First-principles data

| Formula | Method | Remark | Harmonic free energy of adsorption at 10 Pa (200 °C) [eV] | Harmonic free energy of adsorption at 10 Pa (300 °C) [eV] | Harmonic free energy of adsorption at 10 Pa (400 °C) [eV] |
|---|---|---|---|---|---|
| Hf(CH3)2Cp2 adsorbed on Si-terminated HfSi(210) (axes b < c < a) | r²SCAN+rVV10//rev-vdW-DF2 | the same calculation in rev-vdW-DF2 missed its lab check on binding energies | 0.01 | 0.30 | 0.58 |
| O2 adsorbed on Al/Cu-terminated θ-CuAl2(101) | optB88-vdW//rev-vdW-DF2 | the same calculation in rev-vdW-DF2 missed its lab check on binding energies; some starts fell apart, so it may be short-lived | -2.00 | -1.76 | -1.51 |